Simulation summary

Cu2CdSnSe2S2 (space group #5) by r²SCAN+SOC (remark: The undoped crystal's own electrons and holes change the coefficient by 10 μV/K or more up to 10¹⁹ per cm³ at 300 K, up to 10²⁰ at 600 K and up to 10²⁰ at 900 K, and the second set's often at heavier doping and lower temperature too. Those values, of which some even have their sign reversed, hang on the gap, and on giving electrons and holes the same relaxation time. r2SCAN usually makes a gap too narrow. HSE06 gives these bands a gap of 0.83 eV) -> undoped conductivity over relaxation time (third, 300 K) 0.13 ×10¹⁸ per Ω m s, undoped conductivity over relaxation time (third, 600 K) 0.88 ×10¹⁸ per Ω m s, undoped conductivity over relaxation time (third, 900 K) 2.1 ×10¹⁸ per Ω m s
MnP4 (space group #9) by r²SCAN+SOC (remark: The undoped crystal's own electrons and holes change the coefficient by 10 μV/K or more up to 10¹⁸ per cm³ at 600 K and up to 10¹⁹ at 900 K, and the second set's often at heavier doping and lower temperature too. Those values hang on the gap, and on giving electrons and holes the same relaxation time. r2SCAN usually makes a gap too narrow. HSE06 gives these bands a gap of 1.70 eV) -> undoped conductivity over relaxation time (600 K) 0.0077 ×10¹⁸ per Ω m s, undoped conductivity over relaxation time (900 K) 0.13 ×10¹⁸ per Ω m s
WMoSe4 (space group P-6m2) by HSE06+SOC -> undoped conductivity over relaxation time (600 K) 3.1e-05 ×10¹⁸ per Ω m s, undoped conductivity over relaxation time (900 K) 0.0040 ×10¹⁸ per Ω m s
TlSe-type TlS by HSE06+SOC -> undoped conductivity over relaxation time (600 K) 0.00024 ×10¹⁸ per Ω m s, undoped conductivity over relaxation time (900 K) 0.013 ×10¹⁸ per Ω m s